Computed values

Task: estimate the r2SCAN result for Ni9Al2Te (P4/mmm).
Answer: net μ_spin (SOC) 1.95 μB per formula unit

Task: estimate the r2SCAN result for Au2S2Sc7 (#44).
Answer: net μ_spin (SOC) 2.39 μB per formula unit

Task: estimate the r2SCAN result for Mg9Pt4Sc11 (#65).
Answer: net μ_spin (SOC) 1.12 μB per formula unit

Q: What does r2SCAN+rVV10 give for Bi2Sr5 (#15)?
A: The net μ_spin (SOC) is 1.94 μB per formula unit.

Q: What does r2SCAN+rVV10 give for C2I7Y6 (#12)?
A: The net μ_spin (SOC) is 0.18 μB per formula unit.

Q: What does r2SCAN give for Hf (#42)?
A: The net μ_spin (SOC) is 0.15 μB per formula unit.

Q: What does r2SCAN give for AuPd14Te (#38)?
A: The net μ_spin (SOC) is 1.80 μB per formula unit.

Task: estimate the r2SCAN result for Fe3Ta4 (#139).
Answer: net μ_spin (SOC) 4.05 μB per formula unit

Task: estimate the r2SCAN result for Ba4LuO12Pt3 (#12).
Answer: net μ_spin (SOC) 0.38 μB per formula unit

Task: estimate the r2SCAN result for ZrTi12Sn3 (Pmmm).
Answer: net μ_spin (SOC) 0.00 μB per formula unit

Q: What does r2SCAN give for Ag3Pd12Sb (#123)?
A: The net μ_spin (SOC) is 0.93 μB per formula unit.

Q: What does r2SCAN+U give for K4LiPu3O12 (P1)?
A: The net μ_spin (SOC) is 4.68 μB per formula unit.